Calculated properties

Cd3Zn2Se4Te (Cm), at 2 GPa; HSE06 hybrid DFT; lowest optical-branch frequency at the BZ center (negative for an imaginary mode) 36.91 cm-1
BaCuAs2 (Cmcm, no. 63), lattice fixed to that of BaPdAs2; GGA-PBEsol; mean density of states in a window of roughly ±0.2 eV centred on EF 0.332 states/eV per atom
P2S2Se (Immm, no. 71); r2SCAN meta-GGA; volume per atom 18.6 Å³ per atom
LaRu2Sb2 (I4/mmm, no. 139); MS-PBEl; volume per atom 21.8 Å³ per atom